Simulation summary

LDA gives rock-salt EuSe (Fm-3m) a TO phonon at Γ of 160 cm⁻¹. When it is measured, the zone-centre TO phonon is 130 cm⁻¹ (cubic, 4.2 K, Raman scattering). revTPSS predicts that rock-salt lanthanum monosulfide (No. 225) has a TO phonon at Γ of 266 cm⁻¹.